{"compound": "Al interstitial in hydrogenated amorphous silicon carbonitride (a-SiCN:H, 21 at.% H)", "system": "0 charge state, average over supercells", "method": "r²SCAN", "remark": "not checked against measurements; the glass is a bond-switching model; the guest binds to a flaw of the glass in some cells", "diffusion barrier for 10 Å of travel starting at the global-minimum site [eV]": 4.64}
{"compound": "an extra Mo atom in borophosphosilicate glass with three B and two P to 14 Si", "system": "charge 0, mean over cells", "method": "r²SCAN", "remark": "not checked against measurements; the glass is a bond-switching model; a lower path may be missing; an electronic state is unsure", "diffusion barrier for 10 Å of travel starting at the global-minimum site [eV]": 4.29}
{"compound": "Ni atom dissolved interstitially in amorphous InGaZnO4", "system": "+3 charge state, average over supercells", "method": "DD-PBE0 on r²SCAN geometries", "remark": "not checked against measurements; a learned potential made the glass; an electronic state is unsure; charge or spin leaves the guest in some cells", "diffusion barrier for 10 Å of travel starting at the global-minimum site [eV]": 2.88}
{"compound": "an extra Rh atom in amorphous Ge2As3Se5", "system": "charge 0, mean over cells", "method": "r²SCAN", "remark": "not checked against measurements; a learned potential made the glass; charge or spin leaves the guest in some cells; the guest binds to a flaw of the glass in some cells; the glass settles at the lowest site, which raises the barrier", "diffusion barrier for 10 Å of travel starting at the global-minimum site [eV]": 1.61}
{"compound": "an extra Ni atom in amorphous As2Se3", "system": "charge +1, mean over cells", "method": "DD-PBE0 on r²SCAN geometries", "remark": "the same calculation in r2SCAN missed its lab check; a learned potential made the glass; an electronic state is unsure; the guest binds to a flaw of the glass in some cells; a lower path may be missing", "diffusion barrier for 10 Å of travel starting at the global-minimum site [eV]": 1.00}
{"compound": "Co atom dissolved interstitially in amorphous Ge2As3Se5", "system": "+1 charge state, average over supercells", "method": "r²SCAN+rVV10 on r²SCAN geometries", "remark": "not checked against measurements; a learned potential made the glass; the guest binds to a flaw of the glass in some cells", "diffusion barrier for 10 Å of travel starting at the global-minimum site [eV]": 1.17}
{"compound": "Ir atom dissolved interstitially in amorphous In2O3", "system": "-1 charge state, average over supercells", "method": "r²SCAN+rVV10 on r²SCAN geometries", "remark": "not checked against measurements; a learned potential made the glass; charge or spin leaves the guest in some cells; an electronic state is unsure; a lower path may be missing", "diffusion barrier for 10 Å of travel starting at the global-minimum site [eV]": 3.16}
{"compound": "extra Mn atom in organosilicate glass (SiCOH) with one methyl group to each Si", "system": "0 charge state, average over supercells", "method": "HSE06 on r²SCAN geometries", "remark": "not checked against measurements; the glass is a bond-switching model; an electronic state is unsure", "diffusion barrier for 10 Å of travel starting at the global-minimum site [eV]": 2.59}
{"compound": "isolated Co atom dissolved in bond-switching-generated amorphous SiO2 of standard density", "system": "0 charge state, average over supercells", "method": "PBEsol on r²SCAN geometries", "remark": "not checked against measurements; the glass is a bond-switching model; an electronic state is unsure", "diffusion barrier for 10 Å of travel starting at the global-minimum site [eV]": 1.89}
{"compound": "Rh atom dissolved interstitially in amorphous GeSe", "system": "0 charge state, average over supercells", "method": "DD-PBE0 on r²SCAN geometries", "remark": "not checked against measurements; a learned potential made the glass; charge or spin leaves the guest in some cells; an electronic state is unsure", "diffusion barrier for 10 Å of travel starting at the global-minimum site [eV]": 1.79}
{"compound": "Ti atom dissolved interstitially in amorphous HfSiO4", "system": "0 charge state, average over supercells", "method": "HSE06 on r²SCAN geometries", "remark": "not checked against measurements; a learned potential made the glass; charge or spin leaves the guest in some cells", "diffusion barrier for 10 Å of travel starting at the global-minimum site [eV]": 2.23}
{"compound": "Be dissolved interstitially in amorphous silicon nitride SiN:H with 20% H", "system": "0 charge state, average over supercells", "method": "HSE06 on r²SCAN geometries", "remark": "not checked against measurements; the glass is a bond-switching model; a lower path may be missing; may be too low, as a lower state was found; the guest binds to a flaw of the glass in some cells", "diffusion barrier for 10 Å of travel starting at the global-minimum site [eV]": 3.05}
{"compound": "Ru atom dissolved interstitially in amorphous GeSe", "system": "0 charge state, average over supercells", "method": "r²SCAN", "remark": "not checked against measurements; a learned potential made the glass; a saddle is unconfirmed", "diffusion barrier for 10 Å of travel starting at the global-minimum site [eV]": 2.82}
{"compound": "Ir atom dissolved interstitially in amorphous AlN", "system": "+1 charge state, average over supercells", "method": "DD-PBE0 on r²SCAN geometries", "remark": "not checked against measurements; a learned potential made the glass; a lower path may be missing; an electronic state is unsure", "diffusion barrier for 10 Å of travel starting at the global-minimum site [eV]": 3.68}
{"compound": "Rh atom dissolved interstitially in amorphous Zn2SiO4", "system": "0 charge state, average over supercells", "method": "DD-PBE0 on r²SCAN geometries", "remark": "not checked against measurements; a learned potential made the glass; a lower path may be missing; the glass settles at the lowest site, which raises the barrier", "diffusion barrier for 10 Å of travel starting at the global-minimum site [eV]": 2.17}
{"compound": "single Y impurity in porous organosilicate glass (SiCOH) with methyl groups numbering two-thirds of the Si atoms", "system": "+1 charge state, average over supercells", "method": "r²SCAN", "remark": "not checked against measurements; the glass is a bond-switching model; a saddle is unconfirmed; a lower path may be missing", "diffusion barrier for 10 Å of travel starting at the global-minimum site [eV]": 5.09}
{"compound": "K atom dissolved interstitially in amorphous ZnSnO3", "system": "+1 charge state, average over supercells", "method": "r²SCAN+rVV10 on r²SCAN geometries", "remark": "not checked against measurements; a learned potential made the glass", "diffusion barrier for 10 Å of travel starting at the global-minimum site [eV]": 2.59}
{"compound": "Sn atom dissolved interstitially in amorphous InGaZnO4", "system": "+4 charge state, average over supercells", "method": "HSE06 on r²SCAN geometries", "remark": "not checked against measurements; a learned potential made the glass; a lower path may be missing", "diffusion barrier for 10 Å of travel starting at the global-minimum site [eV]": 3.42}
{"compound": "La atom dissolved interstitially in amorphous SnO2", "system": "+3 charge state, average over supercells", "method": "HSE06 on r²SCAN geometries", "remark": "not checked against measurements; a learned potential made the glass", "diffusion barrier for 10 Å of travel starting at the global-minimum site [eV]": 4.94}
{"compound": "Co atom dissolved interstitially in amorphous SrTiO3", "system": "+2 charge state, average over supercells", "method": "r²SCAN", "remark": "not checked against measurements; a learned potential made the glass", "diffusion barrier for 10 Å of travel starting at the global-minimum site [eV]": 2.08}